Computed values

Compound	Space group	Case	Theory	Remark	Surface energy per unit area [J m⁻²]
NaHS(11-20) surface	R3m	19.9 Å film	PBEsol	-	0.27
CaCo2SiP(100) surface	I4mm	3.8 Å film	MACE-MPA-0 (machine-learned potential)	-	1.52
Ti2TaAl3(010) surface	Cmmm	5.9 Å film	HSE06	doubtful: it includes the strain energy of another functional's geometry	1.85
KBaHgSb(110) surface	F-43m	14.4 Å film	r²SCAN	-	0.38
Ir2CoNi(100) surface	I-4m2	7.2 Å film	PBEsol	-	3.11
Pd5NiGeSi2(010) surface	Amm2	11.3 Å film	r²SCAN	-	1.52
RuPtNi2Al4(110) surface	P4mm	8.5 Å film	r²SCAN	-	1.69
Cs2HgSnTe4(100) surface	I-42m	9.0 Å film	LDA	doubtful: it includes the strain energy of another functional's geometry	0.26
Co2NiCu(11-20) surface	P3m1	4.9 Å film	r²SCAN	-	2.36
LiMgPtSb(110) surface	F-43m	4.6 Å film	r2SCAN+rVV10	doubtful: it includes the strain energy of another functional's geometry	0.81
Y3Pt2Si3(110) surface	Cmcm	7.8 Å film	PBEsol	-	1.84
TiNbMo(11-20) surface	P3m1	8.9 Å film	r2SCAN+D3(BJ)-ATM+SOC	doubtful: it includes the strain energy of another functional's geometry	2.59
GdCu2In	Fm-3m	(110) surface, 9.3 Å film	r²SCAN	doubtful: it includes the strain energy of another functional's geometry	1.23
Ru2NiCu(110) surface	P4/mmm	9.0 Å film	r²SCAN	-	2.62
Mg4CuGa	C2/c	(001) surface, 4.8 Å film	SG4	doubtful: it includes the strain energy of another functional's geometry	0.99
MgTl2Cl4(001) surface	C2/m	15.1 Å film	vdW-DF-C09	doubtful: it includes the strain energy of another functional's geometry	0.26
Pb3Sn2STe4(11-20) surface	R3m	4.4 Å film	PBEsol	-	0.25
Cs2MoOF5(100) surface	I4mm	6.4 Å film	r2SCAN+D3(BJ)	doubtful: it includes the strain energy of another functional's geometry	0.18
Hg2ZnS3(010) surface	Cmc21	7.0 Å film	PBEsol	-	0.27
NiCu4Al2	R3m	(11-20) surface, 5.3 Å film	r2SCAN+rVV10	-	1.80
MgTiTa	P4/nmm	(110) surface, 4.6 Å film	PBEsol	-	1.75
PrCu2Ge2(100) surface	I4/mmm	4.1 Å film	PBEsol	-	1.43
Fe5Co4Pd	P4/m	(101) surface, 10.4 Å film	r2SCAN+rVV10	doubtful: it includes the strain energy of another functional's geometry	2.85
CdHg2S3(100) surface	I-4m2	4.1 Å film	optB88-vdW	doubtful: it includes the strain energy of another functional's geometry	0.38